Simulation summary

## WSeTe (space group Pmmn)
optB86b-vdW results
remark: doubtful: it includes the strain energy of another functional's geometry
E_form: -0.28 eV/atom

## InSiS₃ (space group C2/m)
r2SCAN+D3(BJ) results
E_form: -0.74 eV/atom

## ScCoCuIn (space group F-43m)
PBEsol results
E_form: -0.24 eV/atom

## HfZrVTe6 (space group Cm)
rVV10 results
E_form: -0.59 eV/atom

## Sn₃HfS₈ (space group R3̄m)
r2SCAN results
E_form: -0.78 eV/atom

## Bi₂PbTeSe₃ (space group P2/m)
mBEEF results
remark: doubtful: it includes the strain energy of another functional's geometry
E_form: -0.35 eV/atom

## WVNb₂C₃ (space group R3m)
PBEsol results
E_form: -0.39 eV/atom

## GaPd₈Ge₂ (space group Immm)
r2SCAN+rVV10 results
E_form: -0.48 eV/atom

## In₅NP₃As (space group R3m)
PBEsol results
E_form: -0.05 eV/atom

## ScLaGeO₅ (space group C2/c)
r2SCAN results
E_form: -3.13 eV/atom

## Sn₂ZnHgSb₄ (space group Ama2)
HSE06 results
remark: doubtful: it includes the strain energy of another functional's geometry
E_form: -0.04 eV/atom

## SrMgZn3O5 (space group Cm)
LDA results
remark: doubtful: it includes the strain energy of another functional's geometry
E_form: -2.24 eV/atom

## BiFr₂F₆ (space group P3̄m1)
HSE06 results
remark: doubtful: it includes the strain energy of another functional's geometry
E_form: -2.42 eV/atom

## TaZr₃S₈ (space group R3̄m), free-standing 2D crystal, 1L
BEEF-vdW results
remark: doubtful: it includes the strain energy of another functional's geometry
E_form: -1.40 eV/atom

## MnSc₂MgO₆ (space group R3̄)
PBEsol results
E_form: -2.84 eV/atom

## cubic yttrium oxide (space group Ia3̄)
LDA results
remark: doubtful: it includes the strain energy of another functional's geometry
E_form: -4.00 eV/atom
measured: formation enthalpy -1906.7 kJ/mol